Computed values

crystal	symmetry	case	functional	remark	result
otherwise H-terminated Si(001)-(2×1)	-	reaction SiH2Br2(g) → SiH2Br* + Br* (dissociative adsorption) at the two atoms of one dimer (bare Si and bare Si), simulation cell of area 2.36 nm²	r²SCAN+rVV10	so low a frequency is only rough	lower bound on the transition state's imaginary frequency 47 cm-1
bare Ru(0001) slab	-	surface Ru atom (bonded to 9 Ru, and to O of the adsorbate; level with the adsorbate-free surface's top heavy atom) beside reacted MoOCl4 (split into ClMoO (on Ru) and 3 × Cl (on Ru)), adsorption density 0.99 nm⁻²	r²SCAN+rVV10	other products may be lower	shortest bond length Ru-Ru 2.56 Å; longest bond length Ru-Ru 2.87 Å; bond length Ru-O (to the adsorbate) 2.07 Å
gaseous SnMe3(OiPr)	-	name: isopropoxotrimethyltin	ωB97M-V//ωB97X-D3(BJ)	the ion is at best metastable	Sn 5p share of the extra electron's orbital in the relaxed anion 39 %; Sn 5s share of the extra electron's orbital in the relaxed anion 19 %; C 2p share of the extra electron's orbital in the relaxed anion 14 %; O 2p share of the extra electron's orbital in the relaxed anion 12 %; H 1s share of the extra electron's orbital in the relaxed anion 6 %; C 2s share of the extra electron's orbital in the relaxed anion 4 %
Ru + In system (two neutral atoms in free space)	-	lowest electronic state located, positive if the negative end points away from In	scalar-relativistic r²SCAN	-	dipole moment (0.35 Å apart) -0.11 D; dipole moment (0.4 Å apart) -2.08 D; dipole moment (0.45 Å apart) -2.78 D; dipole moment (0.5 Å apart) -3.17 D; dipole moment (0.6 Å apart) -1.43 D; dipole moment (0.7 Å apart) -1.22 D
an extra Al atom in amorphous La2O3	-	charge +3, Fermi level at mid-gap, mean over cells' lowest sites	DD-PBE0 on r²SCAN geometries	not checked against measurements; a learned potential made the glass; the glass settled further in some cells	solution energy (against a free Al atom) -9.18 eV
NbF2Cl → NbF2 + Cl (gas phase)	-	-	B2GP-PLYP-D3(BJ)//ωB97X-D3(BJ)	not checked against measurements	bond dissociation energy at 0 K 4.38 eV
a rearranged form of amorphous SiO2 with F, after adsorbing 0.7 HF per nm²	-	1.45 nm² cell	r²SCAN+rVV10	a rebuilt layer, which a real surface needn't reach; from a provisional projection; one patch of a glass that a learned potential made	mean F-Si ICOHP (added F bonded to 1 Si) -9.19 eV; mean F-Si bond order ICOBI (added F bonded to 1 Si) 0.69
RhSi	Pnma	freestanding NW (wire axis ∥ [001], D = 0.62 nm), wire stoichiometry Rh7Si7, 14 atoms in the 1D unit cell	r2SCAN	-	mean change in bond length on relaxing from the ideal cut -3.4 %; largest distance between nuclei across the wire 5.2 Å
CoH(PF3)4* → CoH(PF3)3* + PF3* on Al/Co-terminated CoAl(110)	-	-	harmonic transition-state theory on r²SCAN+rVV10//rev-vdW-DF2	the same calculation in rev-vdW-DF2 missed its lab check on barriers; only an estimate, as no saddle converged; the slab's lower magnetic state isn't used; a reactant or product has no intact minimum; further bonds break past the saddle	log10 of the forward rate constant in s⁻¹ (200 °C) 1.5; log10 of the forward rate constant in s⁻¹ (300 °C) 3.5; log10 of the forward rate constant in s⁻¹ (400 °C) 4.9; log10 of the reaction probability per collision from the gas (300 °C) -9.1
amorphous phase of InGaZnO4 (270 K/ps quench)	-	O atom (bonded to 2 Ga; 2.62 Å from the defect) at interstitial H (charge +1; as a hydroxyl; nearest metals Zn at 2.5 Å, In at 2.8 Å, In at 2.8 Å, Ga at 3.0 Å and In at 3.1 Å)	r2SCAN	not checked against measurements; a learned potential made the glass; without the cell's charged background, about 0.2 eV higher per unit of positive charge; with the core hole its sign may differ	initial-state O 1s binding-energy shift (relative to its element's mean in the defect-free film) -0.25 eV; initial-state O 1s binding-energy shift (relative to the same atom without the defect) 0.03 eV
gaseous RuO2I2	-	name: diiododioxoruthenium	CCSD(T)//ωB97X-D3(BJ)	not checked against measurements	vertical ionization energy 9.46 eV; adiabatic ionization energy (the cation is rearranged) 9.24 eV; adiabatic electron affinity 3.12 eV
amorphous In-Ga-Zn oxide (In:Ga:Zn = 5:1:6)	-	O atom (neighbours In at 2.12 Å (which has 4 O), In at 2.19 Å (5 O), In at 2.26 Å (4 O), In at 2.46 Å (5 O); 2.33 Å from the defect) at an O vacancy (charge 0; the missing O was bonded to 4 In; nearest metals In at 1.5 Å, In at 2.1 Å, In at 2.2 Å, In at 2.6 Å and Zn at 3.7 Å), 1 eV broadening, energy scale calibrated to ZnO's measured peak	r²SCAN with a full core hole	such values missed their lab check; a learned potential made the glass	onset of the O K-edge absorption (where the cross-section reaches 0.25 Mb) 530.87 eV; centroid of the O K-edge absorption (over 528 to 548 eV) 537.87 eV; peak energy of the O K-edge absorption (1st of 3 peaks) 532.6 eV; peak energy of the O K-edge absorption (2nd of 3 peaks) 535.6 eV; peak energy of the O K-edge absorption (3rd of 3 peaks) 538.1 eV
Ge + Rb system (two neutral atoms in free space)	-	lowest-energy electronic solution found, head-on encounter, energy as ECM	scalar-relativistic r²SCAN	not checked against measurements	distance of closest approach (at 1000 eV) 0.612 Å; distance of closest approach (at 3000 eV) 0.4266 Å
Ge-O bond breaking by H3PO4(aq) in SiGe modeled as a GeH2(SiH3)-OH cluster	-	associative pathway, 3 additional explicit waters, etchant concentration 1 mol/L	LC-ωPBE-D3(BJ)/SMD//B3LYP-D4	this method missed its lab check	Gibbs energy barrier at 25 °C (largest rise from the reactants or any minimum reached first) 45.0 kJ/mol; log10 of the Eyring rate per bond in s⁻¹ (25 °C, 1 mol/L of etchant) 4.9
gas-phase reaction Hf(CH3O)3Cp + cyclo[NHSiH2NHSiH2] → Hf(NHSiH2NHSiH2(cyclo[CHCHCHCHCH]))(CH3O)3	-	second reactant: a molecular model of a silazane ring of two Si; surface modeled: silicon nitride	ωB97M-V//ωB97X-D3(BJ)	not checked against measurements; the new group bends back onto the metal, which a surface may not allow; a structure keeps a stray imaginary mode	reaction enthalpy at 298 K -24.8 kJ/mol; Gibbs energy of reaction at 100 °C and 1 bar 40.1 kJ/mol; Gibbs energy of reaction at 200 °C and 1 bar 58.7 kJ/mol; Gibbs energy of reaction at 300 °C and 1 bar 77.3 kJ/mol; Gibbs energy of reaction at 400 °C and 1 bar 95.9 kJ/mol
amorphous In-Ga-Zn oxide (In:Ga:Zn = 3:2:1)	-	O atom (bonded to 2 In and 2 Ga; 2.66 Å from the defect) at interstitial H (charge -1; as H on metal; nearest metals Ga at 1.8 Å, In at 2.0 Å, Zn at 2.4 Å, In at 2.5 Å and Ga at 2.8 Å)	LAK on r²SCAN geometries	such values missed their lab check; a learned potential made the glass; usually not the lowest form at this charge; includes a lasting rearrangement of the glass; the sign means little, as η is near 1	quadrupole coupling C_Q of ¹⁷O 2.19 MHz